First-principles data

| crystal | case | functional | remark | transition level above valence band of amorphous Al2O3 (+1/-1) [eV] |
|---|---|---|---|---|
| H_i near the a-Al<sub>2</sub>O<sub>3</sub>/a-SiO<sub>2</sub> interface | 0.7 Å from interface 1 in a-SiO<sub>2</sub>, bonded to 1 O for q = +1 and to 2 Al for q = -1 | r²SCAN | one site in one model; its depth differs with its charge; the same calculation in HSE06 missed its lab check | 2.76 |